Calculated properties

formula & symmetry & method & lowest optical phonon frequency at Γ (imaginary shown as negative) [cm^-1] \\
\hline
Pd$_4$AuSn & C2/m, monoclinic & DFT-PBEsol & 97.96 \\